We ran ωB97M-V without VV10//ωB97X-D3(BJ) on gaseous BH2(CF3) (name: (trifluoromethyl)borane) and found that its dipole moment is 1.96 D.